Task: estimate the r2SCAN meta-GGA result for Sr2MoO5 (space group P1).
Answer: gap slope with pressure -42.0 meV/GPa, theoretical gap slope with log volume 2.38 eV, theoretical least direct gap slope with log volume 1.81 eV and hydrostatic bulk modulus 56.7 GPa

Task: estimate the r2SCAN meta-GGA result for cubic Hf₆Rh₇Al₁₆ (space group Fm3̄m).
Answer: bulk modulus 158 GPa

Task: estimate the r2SCAN+rVV10 result for trigonal Er₂H₂I₃Cl (space group P3m1).
Answer: distance to the next valence band 0.00 eV

Q: What does r2SCAN meta-GGA give for monoclinic SrPd₃Au₉ (space group C2/m)?
A: The permittivity at 633 nm (ε1) is -4.6 and the permittivity at 633 nm (ε2) is 14.

Q: What does r2SCAN meta-GGA give for K2Pa2O5F2 (space group I4/mmm)?
A: The field gradient Vzz (F) is 2.41 ×10²¹ V/m² and the field gradient's asymmetry (F) is 0.00.

Q: What does r2SCAN meta-GGA give for orthorhombic Ca₂Co₅B₄ (space group Fmmm)?
A: The mean Bader basin volume (Ca) is 11.9 Å³, the mean Bader basin volume (Co) is 12.2 Å³ and the mean Bader basin volume (B) is 9.6 Å³.

Q: What does r2SCAN meta-GGA give for orthorhombic Nb₅Ru (space group Cmmm)?
A: The nearest neighbours (Nb–Nb) is 2.79 Å and the nearest neighbours (Nb–Ru) is 2.79 Å.

Task: estimate the r2SCAN+rVV10 result for monoclinic Cs₂Er₂PaS₆ (space group C2/m).
Answer: hole mass (along a) 38 m_e

Q: What does r2SCAN meta-GGA give for monoclinic AgCuScF₆ (space group C2/c)?
A: The bulk over shear modulus is 3.10, the longitudinal sound speed is 3.80 km/s, the transverse sound speed is 1.81 km/s, the mean sound speed is 2.03 km/s, the Debye temperature is 249 K and the minimum lattice thermal conductivity is 0.70 W/(m K).

Q: What does r2SCAN meta-GGA give for tetragonal Hf₂CuAu (space group P4mm)?
A: The interband ε2 (0.5 eV) is 11, the interband ε2 (0.75 eV) is 8.5, the interband ε2 (1 eV) is 15, the interband ε2 (1.25 eV) is 20, the interband ε2 (1.5 eV) is 17 and the interband ε2 (2 eV) is 20.

Q: What does r2SCAN meta-GGA give for MoPt6Ga (space group P4/mmm)?
A: The net magnetic moment is 0.15 μB/atom.

Task: estimate the r2SCAN meta-GGA result for monoclinic ordered Ta₂.₅Nb₀.₅Ru₂ (space group C2/m).
Answer: elastic constant (C46) 6.4 GPa

Q: What does HSE06 hybrid DFT give for KGeF3 (space group P21/m)?
A: The theoretical band gap is 4.81 eV.

Q: What does GW (G₀W₀@r2SCAN) give for monoclinic InF₂ (space group C2/c)?
A: The theoretical least direct gap is 3.46 eV, the quasiparticle weight at valence top is 0.80, the quasiparticle weight at conduction bottom is 0.83, the theoretical band gap with spin-orbit coupling is 3.46 eV and the theoretical least direct gap with spin-orbit coupling is 3.46 eV.

Task: estimate the HSE06 hybrid DFT result for rhombohedral HgSnF₆ (space group R3̄).
Answer: theoretical least direct gap 4.51 eV, theoretical band gap with spin-orbit coupling 4.37 eV and theoretical least direct gap with spin-orbit coupling 4.37 eV

Q: What does r2SCAN meta-GGA give for monoclinic Ag₂Al (space group Cm)?
A: The states at the Fermi level is 0.25 per eV per atom.

Task: estimate the r2SCAN meta-GGA result for orthorhombic ordered TaW₀.₅Mo₁.₅ (space group Cmmm).
Answer: interband ε2 (3 eV) 21 and interband ε2 (5 eV) 19

Q: What does r2SCAN+rVV10 give for rhombohedral LaYSe₂ (space group R3̄m)?
A: The nearest neighbours (Y–Se) is 2.87 Å and the nearest neighbours (La–Se) is 3.04 Å.

Task: estimate the r2SCAN+rVV10 result for monoclinic YCBr (space group C2/m).
Answer: plasma frequency 3.80 eV, rms Fermi velocity 7.04 ×10⁵ m/s, resistivity times mean free path 25.6 ×10⁻¹⁶ Ω m², lowest plasma frequency 0.39 eV, highest plasma frequency 5.24 eV and resistivity times mean free path along best axis 13.6 ×10⁻¹⁶ Ω m²

Q: What does r2SCAN meta-GGA give for Ir2SnGe (space group Pmmn)?
A: The plasma frequency is 5.49 eV, the rms Fermi velocity is 8.31 ×10⁵ m/s, the resistivity times mean free path is 14.5 ×10⁻¹⁶ Ω m², the lowest plasma frequency is 4.41 eV, the highest plasma frequency is 6.18 eV and the resistivity times mean free path along best axis is 11.7 ×10⁻¹⁶ Ω m².

Task: estimate the r2SCAN meta-GGA result for orthorhombic Zr₂NbAl (space group Cmcm).
Answer: resistivity times mean free path along worst axis 20.9 ×10⁻¹⁶ Ω m²

Q: What does r2SCAN meta-GGA give for tetragonal Y₃Cu₄P₄O₂ (space group I4/mmm)?
A: The states at the Fermi level is 0.17 per eV per atom.

Q: What does r2SCAN+U give for NiScGaO4 (space group Imma)?
A: The electron mass (along a) is 0.42 m_e, the electron mass (along b) is 0.48 m_e and the electron mass (along c) is 0.55 m_e.

Q: What does r2SCAN meta-GGA give for monoclinic Na₃PaU₂N₆ (space group C2/m)?
A: The distance to the next valence band of its spin is 1.09 eV.